Computed values

Si vacancy with added 4 H near the interface of SiO2 on 4H-SiC(11-20), 2.3 Å into the 4H-SiC from interface 1; hybrid DFT (HSE06) (remark: one site in one model); spin-only total magnetic moment of the supercell, charge state 0: 0.00 μB